Simulation summary

KIn(CO3)2 (#148) by hybrid DFT (HSE06) → total magnetic moment per atom 0.00 μ_B/atom
K2Cu3S3 (#189) by r2SCAN+rVV10 → total magnetic moment per atom 0.00 μ_B/atom
YScB4C2 (#71) by DFT (r2SCAN) → total magnetic moment per atom 0.00 μ_B/atom
BaPtH2 (#123) by DFT (r2SCAN) → total magnetic moment per atom 0.00 μ_B/atom
AgMgInBr6 (#149) by optB86b-vdW → total magnetic moment per atom 0.00 μ_B/atom
NbCu4Cd (#216) by DFT (r2SCAN) → total magnetic moment per atom 0.10 μ_B/atom
IrInGa2 (#136) by DFT (r2SCAN) → total magnetic moment per atom 0.00 μ_B/atom
LiSmMnO4 (#107) by DFT (r2SCAN) (remark: 4f moments left out) → total magnetic moment per atom 0.00 μ_B/atom
Zn2Fe(PO4)2 (#147) by r2SCAN+U (remark: the magnetic order is undecided) → total magnetic moment per atom 0.31 μ_B/atom
URu3C (#221) by DFT-PBEsol → total magnetic moment per atom 0.20 μ_B/atom
Sn2Sb2Te5 (#164) by r2SCAN+rVV10 → total magnetic moment per atom 0.00 μ_B/atom
Ba3Pb5S8 (R-3m) by r2SCAN+rVV10 → total magnetic moment per atom 0.00 μ_B/atom
BaSrHf2O6 (#44) by DFT (r2SCAN) → total magnetic moment per atom 0.00 μ_B/atom
ThW2O8 (#82) by DFT (r2SCAN) → total magnetic moment per atom 0.00 μ_B/atom
Nb3As (#82) by DFT (r2SCAN) → total magnetic moment per atom 0.00 μ_B/atom
LiCu9Zn7Al2 (#160) by DFT-PBEsol → total magnetic moment per atom 0.00 μ_B/atom
Cs2P2S6 (#71) by r2SCAN+rVV10 → total magnetic moment per atom 0.00 μ_B/atom
SrSn2As2 (#166) by vdW-DF-cx → total magnetic moment per atom 0.00 μ_B/atom
BaCuSbSe3 (#63) by hybrid DFT (HSE06) → total magnetic moment per atom 0.00 μ_B/atom
LaIrB (#64) by DFT (r2SCAN) → total magnetic moment per atom 0.00 μ_B/atom
ordered Sc0.25Ga0.75N (#156) by DFT (r2SCAN) → total magnetic moment per atom 0.00 μ_B/atom
NbNiGe (#62) by DFT (r2SCAN) → total magnetic moment per atom 0.00 μ_B/atom
Hg4As2BrCl (#51) by r2SCAN+rVV10 → total magnetic moment per atom 0.00 μ_B/atom
RbSn(CO3)F (#8) by DFT (r2SCAN) → total magnetic moment per atom 0.00 μ_B/atom
SrBeF4 (#88) by DFT (r2SCAN) → total magnetic moment per atom 0.00 μ_B/atom
Na3Mg3HgPb2 (P-62m) by DFT (r2SCAN) → total magnetic moment per atom 0.00 μ_B/atom
TiSnO4 (#119) by r2SCAN+rVV10 → total magnetic moment per atom 0.00 μ_B/atom
LaPdGe3 (#107) by DFT (r2SCAN) → total magnetic moment per atom 0.00 μ_B/atom
Ba2NH (#164) by r2SCAN+rVV10 → total magnetic moment per atom 0.00 μ_B/atom
Sb2Te2Se (Cm) by rev-vdW-DF2 → total magnetic moment per atom 0.00 μ_B/atom
Na4Ag2Se3 (#44) by hybrid DFT (HSE06) → total magnetic moment per atom 0.00 μ_B/atom
rock-salt LaO (Fm-3m) by DFT (r2SCAN) → total magnetic moment per atom 0.00 μ_B/atom